With DFT (PBEsol), we obtain for MgZnHg2Te4 (I-4) a ΔH_mix relative to MgZn3Te4 (I-42m) and MgHg3Te4 (I-42m) of 0.606 meV/atom.